{"formula": "CrHfCN", "sg": "Cm, No. 8", "case": "neutral Cr-site vacancy (V_Cr), calculated in a cell of 32 atoms", "xc": "DFT-HSE06", "remark": "doubtful: the moment doesn't fit the electron count, so bands are partly filled on this k-mesh", "calculated gap between the highest occupied and lowest unoccupied levels [eV]": 0.000, "net spin magnetic moment per cell [Bohr magnetons]": 5.5, "largest atomic spin magnetic moment [Bohr magnetons]": 2.743}